formula & space group & functional & remark & theoretical band-gap energy [eV] \\
\hline
ZnSiAsP & I212121 & HSE06 & - & 1.81 \\
SrSe₃ & Pca2₁, orthorhombic & r2SCAN+rVV10 & - & 0.84 \\
SmNiH₃ & Cmcm, orthorhombic & r2SCAN & 4f levels left out & 0.00 \\
ThNiCuSi₂ & I4̄m2, tetragonal & PBEsol & - & 0.00 \\